Calculated properties

Task: estimate the r²SCAN result for BaMgAgAl (R3m, #160).
Answer: cell length a 4.762 Å, cell length c 18.01 Å, density 4.175 g/cm^3, average nearest-neighbor distance 2.910 Å and mean Al–neighbor distance (6 nearest neighbors) 2.846 Å

Q: What does r²SCAN give for the (100) face of In2AlAs2Sb (I-4m2, #119) (10.8 Å film)?
A: The conduction band minimum below the vacuum level is 4.1 eV.